Calculated properties

formula & system & theory & remark & log10 of the reaction rate per free site (s⁻¹) from the gas at 1 Torr and 150 °C & log10 of the reaction rate per free site (s⁻¹) from the gas at 1 Torr and 250 °C & log10 of the reaction rate per free site (s⁻¹) from the gas at 1 Torr and 350 °C & log10 k (k in s⁻¹) at 150 °C, starting from the adsorbed state & log10 k (k in s⁻¹) at 250 °C, starting from the adsorbed state & log10 k (k in s⁻¹) at 350 °C, starting from the adsorbed state \\
\hline
amorphous-phase SiO2, θ(F) = 4.1 nm⁻² & ligand transfer F* + HCOOH → HCOO* + HF, which hands HCOO to a top Si atom (originally bonded to 3 O and 1 F), 1.45 nm^2 surface supercell & transition-state theory on ωB97M-V//r2SCAN+rVV10 & r2SCAN+rVV10 missed its lab check on barriers; one patch of a glass that a learned potential made; the surface is metastable, as it has a lower form & -5.7 & -4.5 & -3.7 & -1.4 & 1.0 & 2.7 \\